Within GGA-PBEsol, an O_i[0] center in TaNi6Ga in P-6m2 (24 atoms per supercell, pure elements as reference) is found to have a defect formation enthalpy ΔH_f of -0.27 eV.
Hf3Ti3CuTe2 in P-62m was studied in PET-OMAD-S (machine-learned potential), where its volume per atom equals 18.9 A^3/atom.
HfTi3Al2 in P-3m1 was studied in GGA-PBEsol, where its incompressibility equals 120 GPa.
Within r²SCAN, PtPd5Ag4 in P4/mmm is found to have an electronic density of states near the Fermi level (within about 0.4 eV) of 0.761 states/eV per atom.
Within MACE-MPA-0 (machine-learned potential), FeCo2Ni in P3m1 is found to have a modulus of rigidity (Hill average) of 69.38 GPa, a Young's modulus (Voigt–Reuss–Hill average) of 183.9 GPa, a stiffness matrix element C11 of 275.9 GPa, a stiffness matrix element C12 of 144.8 GPa, a stiffness matrix element C13 of 98.21 GPa and a stiffness matrix element C33 of 349.7 GPa.
A neutral Sn vacancy in Au3In4Sn2 in P-3m1 (36-atom cell) was studied in HSEsol, where its electronic density of states near the Fermi level (within about 0.4 eV) equals 0.334 states/eV per atom.
Within HISS, SnGe4Se4Te(11-20) in R3m (d_slab = 4.0 Å) is found to have a valence band maximum below the vacuum level of 5.44 eV.
Within r²SCAN, Cd2Zn8Se7STe2 in C2 is found to have an electron effective mass of 0.12 m₀.